Task: estimate the r2SCAN+rVV10 result for a surface Al atom (bonded to 4 O and F, and to F of the adsorbate; 3.2 Å below the adsorbate-free surface's top heavy atom) beside reacted F2 (split into 2 × F (on Al)) on amorphous Al2O3 with 7.2 F per nm² (coverage 0.90 per nm²) (remark: one small patch, and a learned potential made the glass; the surface is metastable, as it has a lower form; other products may be lower).
Answer: minimum Al–O bond length 1.83 Å, max. Al-O bond distance 1.93 Å, d_Al-F 1.87 Å and Al–F bond length to the adsorbate 1.91 Å